Calculated properties

Calculations on Cr1 O8 P2 Sn1 (space group No. 11) with r2SCAN+U yield a Cr RMS displacement per axis at 0 K of 0.045 angstrom, a Sn RMS displacement per axis at 0 K of 0.033 angstrom, a P RMS displacement per axis at 0 K of 0.040 angstrom and an O RMS displacement per axis at 0 K of 0.058 angstrom.
Calculations on FeGaTeO6 (space group P-31c) with r2SCAN+U yield a Fe RMS displacement per axis at 0 K of 0.039 angstrom, a Ga RMS displacement per axis at 0 K of 0.036 angstrom, a Te RMS displacement per axis at 0 K of 0.027 angstrom and an O RMS displacement per axis at 0 K of 0.051 angstrom.
Calculations on cotunnite-type SnCl₂ (space group No. 62) with r2SCAN+rVV10 yield a Sn RMS displacement per axis at 0 K of 0.053 angstrom and a Cl RMS displacement per axis at 0 K of 0.065 angstrom.
With r2SCAN, we obtain for tetragonal Y₂Ge₂O₇ an Y RMS displacement per axis at 0 K of 0.035 angstrom, a Ge RMS displacement per axis at 0 K of 0.035 angstrom and an O RMS displacement per axis at 0 K of 0.058 angstrom.
Calculations on F1 Fe1 O3 Te1 (space group No. 14) with r2SCAN+U yield a Fe RMS displacement per axis at 0 K of 0.040 angstrom, a Te RMS displacement per axis at 0 K of 0.034 angstrom, an O RMS displacement per axis at 0 K of 0.060 angstrom and a F RMS displacement per axis at 0 K of 0.061 angstrom.
Calculations on K3 Nb1 S4 (space group No. 62) with r2SCAN+rVV10 yield a K RMS displacement per axis at 0 K of 0.069 angstrom, a Nb RMS displacement per axis at 0 K of 0.042 angstrom and a S RMS displacement per axis at 0 K of 0.065 angstrom.
With r2SCAN, we obtain for Au4 Sc1 (space group No. 87) a Sc RMS displacement per axis at 0 K of 0.044 angstrom and an Au RMS displacement per axis at 0 K of 0.033 angstrom.
With r2SCAN+rVV10, we obtain for Ba1 Pt1 Te1 (space group No. 194) a Ba RMS displacement per axis at 0 K of 0.040 angstrom, a Pt RMS displacement per axis at 0 K of 0.038 angstrom and a Te RMS displacement per axis at 0 K of 0.038 angstrom.
With r2SCAN+rVV10, we obtain for Ge3 S2 Se1 (space group No. 11) a Ge RMS displacement per axis at 0 K of 0.052 angstrom, a Se RMS displacement per axis at 0 K of 0.048 angstrom and a S RMS displacement per axis at 0 K of 0.058 angstrom.
With r2SCAN, we obtain for fluorite-type PtGa2 (space group Fm-3m) a Pt RMS displacement per axis at 0 K of 0.036 angstrom and a Ga RMS displacement per axis at 0 K of 0.044 angstrom.
With r2SCAN, we obtain for A15 Mo3Ge (space group Pm-3n) a Mo RMS displacement per axis at 0 K of 0.031 angstrom and a Ge RMS displacement per axis at 0 K of 0.036 angstrom.
With r2SCAN, we obtain for Fe2 La2 O3 S2 (space group No. 139) a La RMS displacement per axis at 0 K of 0.033 angstrom, a Fe RMS displacement per axis at 0 K of 0.049 angstrom, an O RMS displacement per axis at 0 K of 0.060 angstrom and a S RMS displacement per axis at 0 K of 0.054 angstrom.
With r2SCAN, we obtain for half-Heusler NbCoSn a Nb RMS displacement per axis at 0 K of 0.033 angstrom, a Co RMS displacement per axis at 0 K of 0.037 angstrom and a Sn RMS displacement per axis at 0 K of 0.032 angstrom.
Calculations on Ca1 K2 Se4 Th1 (space group No. 10) with r2SCAN+rVV10 yield a K RMS displacement per axis at 0 K of 0.062 angstrom, a Ca RMS displacement per axis at 0 K of 0.053 angstrom, a Th RMS displacement per axis at 0 K of 0.031 angstrom and a Se RMS displacement per axis at 0 K of 0.044 angstrom.
Calculations on I4 S1 Tl6 (space group No. 128) with r2SCAN+rVV10 yield a Tl RMS displacement per axis at 0 K of 0.047 angstrom, a S RMS displacement per axis at 0 K of 0.060 angstrom and an I RMS displacement per axis at 0 K of 0.052 angstrom.
With r2SCAN, we obtain for Hf1 O2 (space group No. 61) a Hf RMS displacement per axis at 0 K of 0.026 angstrom and an O RMS displacement per axis at 0 K of 0.052 angstrom.
With r2SCAN, we obtain for O8 Sm1 Tl1 W2 (space group No. 15) a Tl RMS displacement per axis at 0 K of 0.042 angstrom, a Sm RMS displacement per axis at 0 K of 0.031 angstrom, a W RMS displacement per axis at 0 K of 0.028 angstrom and an O RMS displacement per axis at 0 K of 0.057 angstrom.
With r2SCAN, we obtain for Ba3 Nb2 O9 Sr1 (space group No. 176) a Ba RMS displacement per axis at 0 K of 0.041 angstrom, a Sr RMS displacement per axis at 0 K of 0.038 angstrom, a Nb RMS displacement per axis at 0 K of 0.035 angstrom and an O RMS displacement per axis at 0 K of 0.067 angstrom.
Calculations on Be1 Cs2 Se2 (space group No. 65) with r2SCAN+rVV10 yield a Cs RMS displacement per axis at 0 K of 0.054 angstrom, a Be RMS displacement per axis at 0 K of 0.080 angstrom and a Se RMS displacement per axis at 0 K of 0.059 angstrom.
With r2SCAN, we obtain for B2 Ca1 Rh2 (space group No. 70) a Ca RMS displacement per axis at 0 K of 0.053 angstrom, a Rh RMS displacement per axis at 0 K of 0.032 angstrom and a B RMS displacement per axis at 0 K of 0.061 angstrom.
Calculations on Cl1 H1 O1 Sr1 (space group No. 186) with r2SCAN yield a Sr RMS displacement per axis at 0 K of 0.045 angstrom, an O RMS displacement per axis at 0 K of 0.066 angstrom, a H RMS displacement per axis at 0 K of 0.151 angstrom and a Cl RMS displacement per axis at 0 K of 0.062 angstrom.
With r2SCAN+U, we obtain for Ca1 F6 Mn1 Rb2 (space group No. 225) a Rb RMS displacement per axis at 0 K of 0.053 angstrom, a Ca RMS displacement per axis at 0 K of 0.045 angstrom, a Mn RMS displacement per axis at 0 K of 0.043 angstrom and a F RMS displacement per axis at 0 K of 0.077 angstrom.
With r2SCAN, we obtain for H1 Se1 Y1 (space group No. 187) an Y RMS displacement per axis at 0 K of 0.036 angstrom, a H RMS displacement per axis at 0 K of 0.132 angstrom and a Se RMS displacement per axis at 0 K of 0.039 angstrom.
With r2SCAN+U, we obtain for NdFe3(BO3)4 (space group R32) a Nd RMS displacement per axis at 0 K of 0.035 angstrom, a Fe RMS displacement per axis at 0 K of 0.039 angstrom, a B RMS displacement per axis at 0 K of 0.051 angstrom and an O RMS displacement per axis at 0 K of 0.057 angstrom.